First-principles data

r2SCAN on a learned potential's geometries run on additional H atom in a-Ti60Ni40, mean over cells (remark: a learned potential made the glass) finished: mean hop length along the easiest endless path = 1.4 Å